Simulation summary

a shorted KNbO3-based FeCAP (P4mm phase, (001) orientation) with Rh(001) electrodes (17 cation planes thick, ending in NbO2, fcc Rh strained to fit the film, abrupt single-domain model, planes counted from the interface that the polarization points away from) was studied in r2SCAN+rVV10 (remark: not checked against measurements), where its out-of-plane polar off-centering of cations relative to anions in cation plane 13 equals 0.11 Å, its out-of-plane polar off-centering of cations relative to anions in cation plane 14 equals 0.06 Å, its out-of-plane polar off-centering of cations relative to anions in cation plane 15 equals 0.09 Å, its out-of-plane polar off-centering of cations relative to anions in cation plane 16 equals 0.01 Å and its out-of-plane polar off-centering of cations relative to anions in cation plane 17 equals 0.11 Å.
a short-circuited SrRuO3/PbTiO3/SrRuO3 (001) capacitor with a tetragonal P4mm film and RuO2-terminated electrodes (monodomain ferroelectric of 17 cation planes with PbO terminations, biaxially strained by -2%, cubic-perovskite-type SrRuO3 epitaxially strained to it, atomically sharp interfaces, planes counted from the interface with negative bound polarization charge) was studied in r2SCAN+rVV10 (remark: not checked against measurements), where its out-of-plane polar off-centering of cations relative to anions in cation plane 13 equals 0.49 Å, its out-of-plane polar off-centering of cations relative to anions in cation plane 14 equals 0.38 Å, its out-of-plane polar off-centering of cations relative to anions in cation plane 15 equals 0.47 Å, its out-of-plane polar off-centering of cations relative to anions in cation plane 16 equals 0.37 Å and its out-of-plane polar off-centering of cations relative to anions in cation plane 17 equals 0.42 Å.
Within r2SCAN+rVV10, a shorted KNbO3-based FeCAP (P4mm phase, (001) orientation) with V(001) electrodes (17 cation planes thick, ending in NbO2, bcc V strained to fit the film, abrupt single-domain model, planes counted from the interface that the polarization points away from) (remark: not checked against measurements; the electrode is strained by up to 5.8%) is found to have an out-of-plane polar off-centering of cations relative to anions in cation plane 13 of 0.12 Å, an out-of-plane polar off-centering of cations relative to anions in cation plane 14 of 0.07 Å, an out-of-plane polar off-centering of cations relative to anions in cation plane 15 of 0.10 Å, an out-of-plane polar off-centering of cations relative to anions in cation plane 16 of 0.05 Å and an out-of-plane polar off-centering of cations relative to anions in cation plane 17 of 0.03 Å.
a shorted BaTiO3-based FeCAP (P4mm phase, (001) orientation) with Pt(001) electrodes (17 cation planes thick, ending in TiO2, at -2% biaxial strain, fcc Pt strained to fit the film, abrupt single-domain model, planes counted from the interface that the polarization points away from) was studied in r2SCAN+rVV10 (remark: not checked against measurements), where its out-of-plane polar off-centering of cations relative to anions in cation plane 13 equals 0.17 Å, its out-of-plane polar off-centering of cations relative to anions in cation plane 14 equals 0.15 Å, its out-of-plane polar off-centering of cations relative to anions in cation plane 15 equals 0.17 Å, its out-of-plane polar off-centering of cations relative to anions in cation plane 16 equals 0.12 Å and its out-of-plane polar off-centering of cations relative to anions in cation plane 17 equals 0.20 Å.
Within r2SCAN+rVV10, a shorted PbTiO3-based FeCAP (P4mm phase, (001) orientation) with Pt(001) electrodes (17 cation planes thick, ending in TiO2, fcc Pt strained to fit the film, abrupt single-domain model, with Sn in place of all the outermost cations at its top interface, polarized toward the top interface, planes counted from the interface that the polarization points away from) (remark: not checked against measurements) is found to have an out-of-plane polar off-centering of cations relative to anions in cation plane 13 of 0.40 Å, an out-of-plane polar off-centering of cations relative to anions in cation plane 14 of 0.60 Å, an out-of-plane polar off-centering of cations relative to anions in cation plane 15 of 0.40 Å, an out-of-plane polar off-centering of cations relative to anions in cation plane 16 of 0.63 Å and an out-of-plane polar off-centering of cations relative to anions in cation plane 17 of 0.79 Å.